Calculated properties

Ba8PbZn15O24 (Fmm2), (100) surface plane by r2SCAN -> specific surface energy 0.72 J m-2
ZrRh2Cu (P4/mmm), (111) surface by r2SCAN -> specific surface energy 2.08 J m-2
Mg2CdZn2S5 (Cm), (510) surface plane by r2SCAN -> specific surface energy 0.52 J m-2
Mg3Hg12RuS16 (Fmm2), (111) surface by r2SCAN+rVV10 -> specific surface energy 0.45 J m-2
Ca2Ni7P4 (Pmn2_1), (010) surface plane, no spin by r2SCAN -> specific surface energy 1.41 J m-2
ThCu4Al8 (I4/mmm), (211) surface by r2SCAN -> specific surface energy 1.29 J m-2
Ti2V4O9 (C2/c), (11-2) surface plane by r2SCAN+U+rVV10 -> specific surface energy 1.87 J m-2
Ta2Ni3Ge (P63/mmc), (11-21) surface by r2SCAN -> specific surface energy 2.54 J m-2
B2 ScIr (Pm-3m), (100) surface by r2SCAN+rVV10 -> specific surface energy 2.62 J m-2
SrCa7Zn8O16 (Cm), (010) surface plane by r2SCAN -> specific surface energy 1.47 J m-2
Cu2MgO4 (I41/amd), (001) surface by r2SCAN+U -> specific surface energy 0.80 J m-2
Ba6Sb3O2 (C2/m), (010) surface plane by r2SCAN -> specific surface energy 0.35 J m-2
A15 triniobium aluminide (Pm-3n), (110) surface plane by r2SCAN+rVV10 -> specific surface energy 2.66 J m-2
La4InSb2 (I-42d), (211) surface plane by r2SCAN+rVV10 -> specific surface energy 1.02 J m-2
Rb3YO3 (C2/m), (001) surface plane by r2SCAN -> specific surface energy 0.34 J m-2
Ba24Sr11MgO36 (Pm), (100) surface plane by r2SCAN -> specific surface energy 0.46 J m-2